Computed values

Compound & Case & Method & Remark & ⁶⁷Zn NQCC (C_Q) [MHz] & Quadrupole asymmetry parameter η \\
\hline
amorphous InGaZnO4 with a low mass density of 4.75 g cm⁻³ & Zn atom (neighbours O at 1.90, 1.94, 1.95 and 2.25 Å; nearest metal Ga at 3.06 Å; 2.4 Å from the defect) at interstitial H (charge +1; as a hydroxyl; nearest metals Zn at 2.4 Å, Zn at 2.4 Å, Ga at 2.7 Å, In at 2.9 Å and Zn at 3.4 Å) & r²SCAN & such values missed their lab check; a learned potential made the glass & 27.7 & 0.41 \\